CuAuZnPbSe₄ (I4̄) (fixed CuAuZnGeSe₄ cell) was studied in BEEF-vdW, where its mean density of states in a window of roughly ±0.2 eV centred on EF equals 0.353 states/eV per atom.
Within SOGGA11, ReMoB₂ (Amm2) is found to have a mean density of states in a window of roughly ±0.2 eV centred on EF of 0.470 states/eV per atom and a mean magnitude of the group velocity on the Fermi surface of 5.794 10⁵ m/s.
V₂Se (P4/nmm) (fixed V₂Te cell) was studied in HSE06+D3(BJ), where its mean density of states in a window of roughly ±0.2 eV centred on EF equals 0.593 states/eV per atom.
Nb₂AuC (R3̄m) ((101̄0) plane strained biaxially by +1%) was studied in HSE06, where its mean density of states in a window of roughly ±0.2 eV centred on EF equals 0.401 states/eV per atom, its mean magnitude of the group velocity on the Fermi surface equals 5.909 10⁵ m/s, its energy relative to the unstrained structure equals 3.565 meV atom⁻¹ and its avg. in-plane stress (+ = tension) equals 3.842 GPa.
TiNi2Sn (Fm-3m) was studied in LDA, where its mean density of states in a window of roughly ±0.2 eV centred on EF equals 0.632 states/eV per atom and its mean magnitude of the group velocity on the Fermi surface equals 3.155 10⁵ m/s.
Within PBEsol+SOC, GdIr₃Pt₂ (P6/mmm) is found to have a mean density of states in a window of roughly ±0.2 eV centred on EF of 0.850 states/eV per atom, a largest atomic spin magnetic moment of 6.731 μ_B and a largest absolute orbital contribution to an atom's magnetic moment of 0.061 μ_B.
Ag₂CuAl₄ (P4/mmm) was studied in MS2, where its mean density of states in a window of roughly ±0.2 eV centred on EF equals 0.283 states/eV per atom.
Within r²SCAN+SOC, orthorhombic Cu₂GeSe₃ (Imm2) is found to have a mean density of states in a window of roughly ±0.2 eV centred on EF of 0.126 states/eV per atom.
Within r²SCAN, TaWMoP₃ (R3) is found to have a mean density of states in a window of roughly ±0.2 eV centred on EF of 0.478 states/eV per atom, a direction-averaged ωp of 4.884 eV, an in-plane Drude plasma frequency of 4.231 eV, an unscreened plasma frequency along c of 5.979 eV, a product of resistivity and electron mean free path, averaged over directions of 11.34 10⁻¹⁶ Ω m² and an in-plane ρλ product of 13.72 10⁻¹⁶ Ω m².
Hf₂NiAu (P4mm) (fixed Ti₂NiAu cell) was studied in WC, where its mean density of states in a window of roughly ±0.2 eV centred on EF equals 0.521 states/eV per atom and its mean magnitude of the group velocity on the Fermi surface equals 4.401 10⁵ m/s.
MgAg2Cu (I4/mmm) (-2.4% biaxial strain in the (110) plane) was studied in LDA, where its mean density of states in a window of roughly ±0.2 eV centred on EF equals 0.285 states/eV per atom, its mean magnitude of the group velocity on the Fermi surface equals 12.06 10⁵ m/s, its energy relative to the unstrained structure equals 9.209 meV atom⁻¹ and its avg. in-plane stress (+ = tension) equals -4.254 GPa.
Within HSE06, NbVFe (Imma) ((010) plane strained biaxially by -1.2%) is found to have a mean density of states in a window of roughly ±0.2 eV centred on EF of 0.463 states/eV per atom, an energy relative to the unstrained structure of 5.877 meV atom⁻¹ and an avg. in-plane stress (+ = tension) of -5.872 GPa.
Within r²SCAN, PtCu₃ (Pm3̄m) is found to have a mean density of states in a window of roughly ±0.2 eV centred on EF of 0.446 states/eV per atom, a mean magnitude of the group velocity on the Fermi surface of 5.979 10⁵ m/s, a shear modulus (VRH average) of 62.84 GPa, a polycrystalline Young's modulus (Hill) of 169.9 GPa, a C11 of 238.5 GPa and a C12 of 167.5 GPa.
Hf₂GaN (R3̄m) was studied in PBEsol, where its mean density of states in a window of roughly ±0.2 eV centred on EF equals 0.348 states/eV per atom, its mean magnitude of the group velocity on the Fermi surface equals 5.175 10⁵ m/s, its shear modulus (VRH average) equals 91.57 GPa, its polycrystalline Young's modulus (Hill) equals 232.2 GPa, its C11 equals 307.0 GPa and its C12 equals 78.04 GPa.
Within HSE06, Rh₂AgIn₃ (P4/mmm) is found to have a mean density of states in a window of roughly ±0.2 eV centred on EF of 0.311 states/eV per atom.
V₂PdN (P6₃/mmc) was studied in MS2, where its mean density of states in a window of roughly ±0.2 eV centred on EF equals 0.612 states/eV per atom.